Computed values

Ta4C2PS in P-6m2, on the lattice of V4C2PS | r²SCAN | mean distance to the nearest neighbour: 2.167 Å | mean distance from the Ta site to its 3 nearest neighbours: 2.093 Å
o-hafnia in Pca21, +2% biaxial strain in the (100) plane, other dimensions held | r²SCAN | mean distance to the nearest neighbour: 2.083 Å | shortest distance from Hf to its first shell of neighbours: 2.056 Å | longest distance from Hf to its first shell of neighbours: 2.309 Å
SnCuSr in P63/mmc, on the lattice of SrCuGe | GGA-PBEsol | mean distance to the nearest neighbour: 2.699 Å | mean distance from the Sn site to its 3 nearest neighbours: 2.390 Å
CuSn2GaO4 in C2/m, +3% uniaxial strain along [001], other dimensions held | HSE | mean distance to the nearest neighbour: 1.972 Å | shortest distance from Ga to its first shell of neighbours: 1.914 Å | longest distance from Ga to its first shell of neighbours: 2.112 Å
AuZr2B2 in Cmmm, on the lattice of Ti2AuB2 | r²SCAN | mean distance to the nearest neighbour: 2.127 Å | mean distance from the Zr site to its 6 nearest neighbours: 2.408 Å
TiAl2SrO6 in R-3, on the lattice of BaAl2TiO6 | r²SCAN | mean distance to the nearest neighbour: 1.981 Å | mean distance from the Sr site to its 6 nearest neighbours: 2.668 Å
NaAgF2 in P21/m, +2% uniaxial strain along [100], other dimensions held | r²SCAN | mean distance to the nearest neighbour: 2.305 Å | shortest distance from Ag to its first shell of neighbours: 2.386 Å | longest distance from Ag to its first shell of neighbours: 2.916 Å
Cd5Sn3Se8 in R-3m, +3% biaxial strain in the (0001) plane, other dimensions held | r²SCAN | mean distance to the nearest neighbour: 2.933 Å | shortest distance from Se to its first shell of neighbours: 2.900 Å | longest distance from Se to its first shell of neighbours: 3.034 Å
Al2Hf4CF in P-3m1, on the lattice of Hf4Al2CN | r²SCAN | mean distance to the nearest neighbour: 2.447 Å | mean distance from the F site to its 6 nearest neighbours: 2.381 Å
wurtzite indium phosphide in P63mc, +4.5% shear strain between [11-20] and [0001] | HSE | mean distance to the nearest neighbour: 2.545 Å | shortest distance from In to its first shell of neighbours: 2.545 Å | longest distance from In to its first shell of neighbours: 2.563 Å
AuNiHfTi in P4mm, on the lattice of TiTaNiAu | r²SCAN | mean distance to the nearest neighbour: 2.642 Å | mean distance from the Hf site to its 14 nearest neighbours: 2.917 Å
NiTiTa2 in P4mm, on the lattice of Zr2TiNi | GGA-PBEsol | mean distance to the nearest neighbour: 2.786 Å | mean distance from the Ta site to its 13 nearest neighbours: 3.016 Å